When a free-standing 1.07 nm thick (111) film of NiAl (Pm-3m) (13 atomic layers, both faces Al-terminated, with 7.1 F atoms/nm² adsorbed in an ordered layer on the top face) is calculated with r²SCAN, the density of states at the Fermi level (per atom of the conductor) is 0.397 states/(eV atom).